First-principles data

Crystal	Space group	Case	Method	Remark	Result
ordered TiBr0.5I2.5	#38	-	r2SCAN+D3(BJ)	-	lattice constant b 12.36 Å; lattice constant c 6.994 Å
CrMo8W2	#12	(100) surface, 22.9-Å-thick slab	DFT (PBEsol)	-	N(E) within ~0.2 eV of E_F 0.714 states/eV per atom
Au3Ba6SbAs2	#71	-	DFT (PBEsol)	-	shear sound speed (polycrystalline) 1.711 km s⁻¹; Debye temperature (elastic) 180.3 K
HfZrCr4	F-43m	neutral Cr-on-Hf antisite, 24-atom cell, from the pure elements	DFT-LDA	doubtful: it includes the strain energy of another functional's geometry	formation energy E_f 2.2 eV
Zn3AgAu12	#123	Vac_Au⁰ (site 2 of 5), 32-atom cell, μ_i = μ_i(pure element)	DFT-LDA	doubtful: it includes the strain energy of another functional's geometry	formation energy E_f 1.6 eV
PbZrSr2O6	#146	-	SevenNet-l3i5 (machine-learned potential)	-	VRH shear modulus G 54.01 GPa; isotropic Young's modulus in the Voigt–Reuss–Hill (VRH) scheme 140.3 GPa; elastic constant C11 226.9 GPa; elastic constant C12 103.4 GPa; elastic constant C13 74.19 GPa; elastic constant C33 136.4 GPa
Al2LaBaO6	#225	K_La, substituted fraction x = 1/4	r2SCAN+D3(BJ)-ATM	doubtful: the average over energy may be far from the value at the Fermi level itself, and can even change the other way	N(E) within ~0.4 eV of E_F 0.695 states/eV per atom
Ga3AlP3Sb	R3m	(11-20) surface, 6.0 Å film	r2SCAN+D4	-	valence band maximum below the vacuum level 5.3 eV